{"formula": "Cl-modified α-Al2O3(0001) (O → 2 Cl, 2.9 nm⁻², from the bare surface)", "case": "recoil ejection of AlCl from the surface, kick along the outward normal to the group fragment of 1 Al and 1 Cl as a whole, which has 2 Al-O and 2 Al-Cl bonds to the surface and whose Al lies 1.64 Å below the highest atom, 1.37 nm² cell at 0 K", "xc": "r²SCAN molecular dynamics", "remark": "not checked against measurements; may be off, as the trajectory didn't conserve energy well", "estimated outward translational kinetic energy of emitted AlCl3 far from the surface, given a recoil of 9.496 eV [eV]": 0.22}